DFT results

Q: What does HSE06 give for Mo1 Pt3 Se8 (space group C2/m)?
A: The calculated energy band gap is 0.00 eV.

Task: estimate the DD-RSH-CAM result for C26H18N4Ni (space group Cmc21) (at 1.5 GPa).
Answer: calculated energy band gap 2.79 eV

Q: What does r2SCAN give for Cd2 S1 Se2 Zn1 (space group Cmc2₁) (-1.2% uniaxial strain along [100])?
A: The calculated energy band gap is 1.44 eV.

Task: estimate the HSEsol+SOC result for Nb2VNi (space group Ama2) (+1.6% uniaxial strain along [010], other dimensions held).
Answer: calculated energy band gap 0.00 eV

Task: estimate the r2SCAN result for Al3 In2 N3 P2 (space group R3m) (+3% uniaxial strain along [0001], other dimensions held).
Answer: calculated energy band gap 0.00 eV

Q: What does HSE06 give for As1 Cd1 P1 (space group C2) (at 1 GPa)?
A: The calculated energy band gap is 0.00 eV.

Q: What does MS2 give for Mg3 O6 W1 (space group R3)?
A: The calculated energy band gap is 3.47 eV.

Task: estimate the M08-HX result for C₆H₄FNO₂ (space group P1̄) (at 1.5 GPa).
Answer: calculated energy band gap 7.18 eV

Q: What does optB88-vdW give for Hf2 Nb1 S8 Zr1 (space group P3m1) (+0.8% uniaxial strain along [1-100])?
A: The calculated energy band gap is 0.00 eV.

Q: What does vdW-DF2 give for Ge2 Se1 Te1 (space group R3m) (R3m order with 40% unlike pairs)?
A: The calculated energy band gap is 0.34 eV.

Task: estimate the r2SCANh result for thortveitite (scandium disilicate) (space group C2/m) (at 2.5 GPa).
Answer: calculated energy band gap 6.05 eV

Task: estimate the r2SCAN result for O9 Pb1 Si4 (space group P6̄c2).
Answer: calculated energy band gap 3.67 eV